- GaAl4P4Sb (R3m): DFT (PBEsol) elastic stiffness coefficient c33 153.3 GPa, elastic stiffness coefficient c44 34.74 GPa, polycrystalline Poisson's ratio ν (Hill average) 0.280, theoretical Vickers hardness (H_v, empirical model) 5.931 GPa, polycrystalline P-wave velocity 6.329 km s⁻¹, polycrystalline shear wave velocity 3.501 km s⁻¹